AlN [P63mc], ordered alloy with Ga on 1 of 6 Al sites, wurtzite-type, uncharged Al5GaN6 cell in space group P31m, [0001] tensile loading with all other stresses relaxed to zero; r²SCAN; distance between the Ga-N neighbours that the load stretches most (at 0% tensile strain): 1.966 Å; distance between the Ga-N neighbours that the load stretches most (at 1% tensile strain): 1.975 Å; distance between the Ga-N neighbours that the load stretches most (at 2.5% tensile strain): 1.991 Å; distance between the Ga-N neighbours that the load stretches most (at 5% tensile strain): 2.023 Å; distance between the Ga-N neighbours that the load stretches most (at 7.5% tensile strain): 2.063 Å; distance between the Ga-N neighbours that the load stretches most (at 10% tensile strain): 2.119 Å